Crystal	Space group	Case	Functional	Remark	Result
Ir4PtAl5	No. 123	(1 1 0)-oriented surface, 4.1 Å slab	DFT (LDA)	doubtful: it includes the strain energy of another functional's geometry	surface energy 2.68 J/m2
ScCu9Ga2	No. 166	-	GAM	-	density of states within about 0.4 eV of the Fermi level 0.467 states/eV per atom
Ta3W2N5	P-6m2	-	r2SCAN+SOC	-	density of states within about 0.4 eV of the Fermi level 0.345 states/eV per atom
La2PdCu3Al4	No. 21	Li dopant on a Cu site (4-fold site), on 1 of 9 sublattice sites	DFT-PBEsol	-	lattice constant a 6.066 Å; lattice constant b 6.084 Å; lattice constant c 10.08 Å; mean distance from the doped site to its 4 nearest neighbours 2.620 Å; change in volume per atom 0.781 %
Cs4F3Br	Pmmm	-	HSEsol	doubtful	hole mass (harmonic mean over directions) 1.066 m_e
CaFe4Sb12 skutterudite	-	Cd dopant on a Sb site, on 1 of 24 sublattice sites	DFT-r2SCAN	doubtful	lattice constant a 9.204 Å; mean distance from the doped site to its 2 nearest neighbours 2.706 Å; change in volume per atom 1.439 %
β-zinc molybdate	-	Br dopant on an O site (2-fold site), on 1 of 16 sublattice sites	DFT-HSE06	doubtful: two programs disagree under PBEsol	largest spin moment on one atom 0.488 μB
Fe3GeTe2 (FGT)	No. 194	ultrathin sheet, thickness 1 layer	rVV10	-	cleavage energy 0.53 J/m2